According to r2SCAN, SmMo₂SbO₉ (C2/c) has a V/N of 16.2 Å³/atom.
At the r2SCAN level, Rb₂HfMoN₄ (I-4) shows a V/N of 19.6 Å³/atom.